Task: estimate the r²SCAN result for a peroxide defect formed by hole self-trapping (charge state +2) in a-InGaZnO4 (cooling rate 3 K/ps) (on atoms up to a few Å from a valence-band-edge O atom initially bound to Ga at 1.82 Å and to Zn at 1.89 and 1.90 Å) (remark: a learned potential made the glass; not checked against measurements, and a related check on crystals missed; a single hole may be bound too weakly; one site in one model; includes a lasting rearrangement of the glass).
Answer: charge-state transition level (2+/+) under the CBM 1.43 eV and charge-state transition level (2+/+) referenced to the VBM 0.13 eV